DFT results

[DFT-PBEsol] Ir2Cu (space group I4/mcm), (101) surface, 5.3 Å film: computed band-gap energy = 0.00 eV
[PW91] LaSe (space group Immm, no. 71): mean density of states in a window of roughly ±0.4 eV centred on EF = 0.625 states/eV per atom
[RPBE+D3] Al, (1 1 1) slab, 11.5 Å slab: mean density of states in a window of roughly ±0.2 eV centred on EF = 0.432 states/eV per atom
[DFT-PBE] HfGeO₄ (space group Cmmm, no. 65), (1 0 0) slab, 16.5 Å slab: electron affinity = 6.78 eV
[DFT (LDA)] NbMoCr₂Al₂C₂ (space group P3m1, no. 156), neutral C vacancy (next to 3 Cr and 3 Mo), 32-atom host supercell, chemical potentials taken from the elemental phases: energy of formation = 1.00 eV
[HSE06@PBE] YCl₃ (space group C2/m, no. 12), isolated sheet, 1-layer: computed band-gap energy = 6.62 eV
[PBE+D3(BJ)] ZrSSe (space group P6₃mc, no. 186), neutral interstitial Zr, 24-atom host supercell, chemical potentials taken from the elemental phases: energy of formation = -4.09 eV
[optB88-vdW] Ga₂AlAs₃ (space group Imm2, no. 44), (0 1 0) slab, 18.1 Å slab: IP = 5.28 eV